tetragonal Ti2FeNi9 [P4/mmm] by EAM (force field) => bulk modulus 149 GPa
rhombohedral ordered ScSe0.2S0.8 [R-3m] by r2SCAN meta-GGA => bulk modulus 102 GPa
tetragonal Y4Sc3 [I4/mmm] by PET-OMat-S (machine-learned potential) => bulk modulus 40 GPa
triclinic ordered Ta1.5Nb0.5Ru [P-1] by DFT (PBEsol) => bulk modulus 241 GPa
monoclinic Co3AlNi4 [P2/m] by EAM (force field) => bulk modulus 150 GPa
hexagonal Co2B3 [P6_3/mmc] by MACE-MPA-0 (machine-learned potential) (remark: doubtful: it relaxed to a cell whose proportions differ from the given one's by over 8%) => bulk modulus 251 GPa
monoclinic Hg2Zn3Se3Te2 [Cm] by Stillinger-Weber (force field) => bulk modulus 62 GPa
rhombohedral Y3Co7Pd2 [R-3m] by DFT (PBEsol) => bulk modulus 146 GPa
tetragonal LiSc2Ni [P4/mmm] by MACE-MPA-0 (machine-learned potential) => bulk modulus 33 GPa
hexagonal Co3Pd [P-6m2] by EAM (force field) => bulk modulus 178 GPa
tetragonal TaPd8 [I4/mmm] by EAM (force field) => bulk modulus 169 GPa
ZnRuPd6 [P4/mmm] by MACE-MPA-0 (machine-learned potential) => bulk modulus 162 GPa
rhombohedral Sr2AsI [R-3m] by r2SCAN meta-GGA => bulk modulus 29 GPa
trigonal SrZn2Te3 [P-3m1] by DFT (PBEsol) => bulk modulus 51 GPa
tetragonal NbWMn2 [P4/mmm], P4/mmm configuration, 67% heteroatomic pairs by MACE-MPA-0 (machine-learned potential) => bulk modulus 260 GPa
orthorhombic Mg2CuGaSe4 [Aem2] by PET-MAD-S 1.6 (machine-learned potential) => bulk modulus 54 GPa
trigonal Fr3HCl2 [P-3m1] by r2SCAN meta-GGA => bulk modulus 11 GPa
BaLaNSe [Pca21] by MACE-MPA-0 (machine-learned potential) => bulk modulus 42 GPa
orthorhombic FePtNi3 [Imm2] by EAM (force field) => bulk modulus 181 GPa
tetragonal SrInAlS4 [P4/nbm] by PET-OMat-S (machine-learned potential) => bulk modulus 32 GPa
monoclinic Pt2PdTeSe5 [Cm] by r2SCAN meta-GGA (remark: doubtful: it relaxed to a cell whose proportions differ from the given one's by over 8%) => bulk modulus 39 GPa
orthorhombic Cu2HgSnTe4 [Aem2] by SevenNet-l3i5 (machine-learned potential) => bulk modulus 41 GPa
BeGeN2 [I-42d] by DFT (PBEsol) => bulk modulus 203 GPa
orthorhombic CoCu [Amm2] by PET-OMat-S (machine-learned potential) => bulk modulus 167 GPa
MgTiNi4 [F-43m], on the lattice of MgZrNi4 by SevenNet-l3i5 (machine-learned potential) => bulk modulus 116 GPa
tetragonal Rh2CoIn [I4/mmm] by SevenNet-l3i5 (machine-learned potential) (remark: doubtful: it relaxed to a cell whose proportions differ from the given one's by over 8%) => bulk modulus 154 GPa
NiCuSn2 [P21/m] by PET-OMat-S (machine-learned potential) => bulk modulus 89 GPa
tetragonal Mg4Ta2Ni3Pd3 [P4/mmm], fixed Mg4Ta2Pd3Pt3 cell by r2SCAN meta-GGA => bulk modulus 85 GPa
hexagonal LaAgGa [P6_3/mmc] by DFT (PBEsol) => bulk modulus 61 GPa
tetragonal CsCaBi [P4/nmm], 3 GPa by r2SCAN meta-GGA => bulk modulus 30 GPa
tetragonal Cu2InGaSe4 [I-4] by PET-OMAD-S (machine-learned potential) => bulk modulus 24 GPa
orthorhombic Y4SiPTeSe [Imma], C2/m configuration, 100% heteroatomic pairs by SevenNet-0 (machine-learned potential) => bulk modulus 67 GPa